Simulation summary

compound  system  method  remark  result
amorphous SiO2 with 4.1 OH/nm²  reaction Ru(tmm)(CO)3 → Ru(tmm)(CO)2* + CO (Ru(tmm)(CO)3 = tricarbonyl(trimethylenemethane)ruthenium) at a full inhibitor layer of butylphosphonic acid (bound by BuPO3H2 + OH* → PC4H10O3* + H2O; 3.4 per nm²), 1.45 nm² slab cell, gas phase at 10 Pa  transition-state theory on optB88-vdW//r²SCAN+rVV10  not checked against measurements; from a constrained structure, not a true saddle; one patch of a glass that a learned potential made; the final products' energy is unknown; the slab has a lower form; with estimated vibrations  log10(r_net / s⁻¹) per site at 150 °C, competing reactions neglected -35.8; log10(r_net / s⁻¹) per site at 250 °C, competing reactions neglected -29.3; log10(r_net / s⁻¹) per site at 350 °C, competing reactions neglected -24.9
amorphous Si3N4 with 4.3×10¹⁴ cm⁻² NH2 and 4.3×10¹⁴ cm⁻² NH  reaction AcOH → OAc* + H* (by O-H scission, opening one of the surface's Si-N bonds; AcOH = acetic acid), 1.16 nm² slab cell, gas phase at 10 Pa  transition-state theory on optB88-vdW//r²SCAN+rVV10  r2SCAN+rVV10 missed its lab check on sticking probabilities; its edge-sharing tetrahedra may be unusually reactive; one patch of a glass that a learned potential made; the product can fall back, so it assumes a further step that takes 1 s; the slab has a lower form; with estimated vibrations  log10(r_net / s⁻¹) per site at 150 °C, competing reactions neglected 1.0; log10(r_net / s⁻¹) per site at 250 °C, competing reactions neglected -1.8; log10(r_net / s⁻¹) per site at 350 °C, competing reactions neglected -3.8; log10(r_net / s⁻¹) per site at 450 °C, competing reactions neglected -5.2
amorphous Al2O3 with 7.2 OH/nm²  reaction [C8H17S]* + Mo(CO)6 → [C8H17S]Mo(CO)5* + CO at a full inhibitor layer of 1-octanethiol (bound by OctSH + OH* → C8H17S* + H2O; 4.5 per nm²), less one molecule per cell,, 1.11 nm² slab cell, gas phase at 10 Pa  transition-state theory on r²SCAN+rVV10  not checked against measurements; an unconfirmed saddle; one patch of a glass that a learned potential made; the slab has a lower form; with estimated vibrations  log10(r_net / s⁻¹) per site at 150 °C, competing reactions neglected -25.5; log10(r_net / s⁻¹) per site at 250 °C, competing reactions neglected -20.7; log10(r_net / s⁻¹) per site at 350 °C, competing reactions neglected -17.4
amorphous HfO2 with 6.7 OH/nm²  reaction EtI → I* + C2H5* (EtI = iodoethane), 1.19 nm² slab cell, gas phase at 10 Pa  transition-state theory on r²SCAN+rVV10  this method missed its lab check on sticking probabilities; one patch of a glass that a learned potential made; the product can fall back, so it assumes a further step that takes 1 s; with estimated vibrations  log10(r_net / s⁻¹) per site at 150 °C, competing reactions neglected -3.0; log10(r_net / s⁻¹) per site at 250 °C, competing reactions neglected -2.4; log10(r_net / s⁻¹) per site at 350 °C, competing reactions neglected -2.1; log10(r_net / s⁻¹) per site at 450 °C, competing reactions neglected -3.1
bare ruthenium(0001)  reaction Ru(dmbd)(CO)3 → C9H9O3Ru* + H* (by C-H scission; Ru(dmbd)(CO)3 = tricarbonyl(2,3-dimethylbutadiene)ruthenium) at a full inhibitor layer of butylphosphonic acid (bound by BuPO3H2 → PC4H10O3* + ½ H2; 5.7 per nm²), 1.57 nm² slab cell, gas phase at 10 Pa  transition-state theory on optB88-vdW//r²SCAN+rVV10  not checked against measurements; a structure isn't fully relaxed; a surface atom is drawn up, over an unknown barrier; from a constrained structure, not a true saddle; the final products' energy is unknown; the reference layer relaxed to a lower form; with estimated vibrations  log10(r_net / s⁻¹) per site at 150 °C, competing reactions neglected -87.5; log10(r_net / s⁻¹) per site at 250 °C, competing reactions neglected -71.3; log10(r_net / s⁻¹) per site at 350 °C, competing reactions neglected -60.3
bare tungsten(110)  reaction MoCl5 → MoCl4* + Cl* at a full inhibitor layer of 3-hexyne (bound by hexyne → C6H9* + ½ H2; 3.4 per nm²), 1.48 nm² slab cell, gas phase at 10 Pa  transition-state theory on optB88-vdW//r²SCAN+rVV10  not checked against measurements; each molecule is taken to wait as the bound ion; from a constrained structure, not a true saddle; the adsorbed precursor is ionized, so this holds only at about one per cell; the inhibitors move aside, over an unknown barrier; the product can fall back, so it assumes a further step that takes 1 s; the top may be a constrained point on the way into the layer; with estimated vibrations  log10(r_net / s⁻¹) per site at 250 °C, competing reactions neglected -17.8; log10(r_net / s⁻¹) per site at 400 °C, competing reactions neglected -16.7; log10(r_net / s⁻¹) per site at 550 °C, competing reactions neglected -16.1